Computed values

We ran HSE06 on scandium on the molybdenum site in rhombohedral molybdenum disulfide (with the pure elements as reservoirs) (remark: a hybrid suits this metal reservoir poorly; not checked against measurements) and found that its energy of defect formation with the Fermi level at the gap centre is -0.18 eV, its most stable charge state with the Fermi level at midgap is -1 e, its ΔEf(q = -1) with the Fermi energy at the VBM is 0.46 eV, its ΔEf(q = -2) with the Fermi energy at the VBM is 1.16 eV and its ΔEf(q = -3) with the Fermi energy at the VBM is 2.36 eV.